Simulation summary

With PBEsol on HSE06 geometries, we obtain for an Ir<sub>Ga</sub> center in wurtzite gallium nitride (charge +1, spin 1/2, about Cs symmetry, nucleus: Ga with 4 N at 1.93 to 1.94 Å, 3.26 Å from the atom with the most spin, mean of 2 alike) a ⁶⁹Ga quadrupole coupling constant of 9.01 MHz and a net spin within the atom's Voronoi cell of 0.016 electrons.

Calculations on the O<sub>i</sub>-Sn<sub>Ga</sub> complex in monoclinic gallium(III) oxide (charge 0, spin 1/2, on the Ga site with 6 O at a mean 2.00 Å, about C1 symmetry, nucleus: Ga with 5 O at 1.86 to 2.01 Å, 2.01 Å from the atom with the most spin) with DD-PBE0 on HSE06 geometries (remark: this charge is never the stable one) yield a ⁶⁹Ga quadrupole coupling constant of 20.1 MHz and a net spin within the atom's Voronoi cell of -0.010 electrons.